Computed values

| compound | space group | case | theory | remark | smallest-magnitude principal value of the ¹¹⁵In hyperfine tensor [MHz] | indium-115 hyperfine tensor eigenvalue with the second-largest absolute value [MHz] | ¹¹⁵In HFC tensor principal value of greatest magnitude [MHz] |
|---|---|---|---|---|---|---|---|
| InGaZnO4 | P2/m | Zn on In's site, Ga and Zn ordered in rows, charge +1, spin 1, on the In site with 6 O at a mean 2.19 Å, about Cs symmetry, nucleus: In with 6 O at 2.15 to 2.24 Å, 2.24 Å from the atom with the most spin, mean of 2 alike | hybrid DFT (HSE06) | the isotropic part lacks core polarization | -28.2 | -28.4 | -30.2 |